compound  space group  system  method  remark  result  experimental value
AsBCo₂W₂ (100)  Pmn2₁  3.4 Å thick film  LDA  -  density of states within about 0.2 eV of the Fermi level 1.141 states/eV per atom  -
AgAl5  C2/m  (100) surface, 7.0 Å film  optB86b-vdW  doubtful: it includes the strain energy of another functional's geometry  surface energy 1.0 J/m2  -
CuGe₃PdSi  R3m  -  r²SCAN+rVV10  -  volume 17 Å³/atom  -
HfSSe  P2/m  -  HSE06@PBE  -  calculated smallest direct gap 1.467 eV  -
θ-NTa (112̄0)  P6̄m2  4.4 Å thick film  PBEsol  -  surface energy 3.5 J/m2  -
MgPb  C2/m  -  PBEsol  -  volume 25 Å³/atom  -
O3-NaO₂Sc  R3̄m  neutral missing scandium atom, vs. pure elements, 28 atoms/cell  LAK  doubtful: it includes the strain energy of another functional's geometry  defect formation energy 13.6 eV  -
C₃Ge₂Si₅  Cm  silicon-site phosphorus (site 5 of 5), 1 of 15 replaced  r²SCAN+D3(BJ)  doubtful: it includes the strain energy of another functional's geometry  substitution energy 0.3 eV  -
AlGa₇Pt₄  P4̄3m  gallium-site zinc (site 2 of 3), 1 of 28 replaced  PBEsol  doubtful  density of states within about 0.4 eV of the Fermi level 0.346 states/eV per atom  -
wurtzite CdO (101̄0)  -  9.4 Å thick film  PBE+D3(BJ)  -  electron affinity 5.1 eV  -
HfTe2  P-3m1  Ti substituting for Hf, 1 in 9  vdW-DF2  doubtful: it includes the strain energy of another functional's geometry  substitution energy 0.6 eV  -
Al₃GaO₆ (112̄0)  R3̄  9.8 Å thick film  WC  -  electron affinity 4.4 eV  -
alpha-quartz SiO2  P3221  (0001) surface, 9.1 Å film  PBE  -  calculated band gap 3.6 eV  bulk SiO2 (quartz, P3121): band gap 9.0 eV (approximate)
Pt  -  neutral oxygen interstitial, vs. pure elements, 27 atoms/cell  PW91  doubtful: it includes the strain energy of another functional's geometry  defect formation energy 2.5 eV  -
OZn  -  zinc-site yttrium, 1 of 18 replaced  PBEsol  -  lattice constant a 3.277 Å; lattice constant c 5.252 Å; mean distance from the doped site to its 4 nearest neighbours 2.133 Å; change in volume per atom 2.976 %  -
O₆SnSr₂Zr (100)  P4/mbm  11.6 Å thick film  PET-OMat-S (machine-learned potential)  -  surface energy 1.0 J/m2  -